Simulation summary

r2SCAN + one-dimensional multiphonon theory with HSE06 coupling run on wurtzite GaN (P63mc), As on N's site next to interstitial N, net spin 1 μB at charge +2 and 0 μB at charge +1 (remark: it has rearranged away from the named sites; one charge is never the lowest (negative U); the pair isn't bound at some charges; other routes probably dominate; depends on where the coupling is taken; such values missed their lab check badly, and real capture can be far faster) finished: direct nonradiative multiphonon electron capture cross section at T = 300 K, initial charge state +2 = 2.8e-18 cm²